r²SCAN+rVV10 gives the etch step PF3(g) → F (on 1 Ga) + PF2 (on 1 P) (PF3 breaking its P-F bond) on adsorbate-free GaP(110) (surface area of 1.25 nm² per cell) a F-P separation at the saddle point (bond broken in the reaction) of 2.38 Å and a lower bound on the imaginary frequency of the transition state of 39 cm^-1.